{"compound": "germanium (Ge)", "system": "Si_Ge–Bi_Ge pair, at the measured lattice, charge +1, C3v symmetry", "method": "DFT (PBEsol)", "mean distance from Si to 3 Ge neighbours (for the defect's Si, 64-site cell, one k-point) [Å]": 2.389}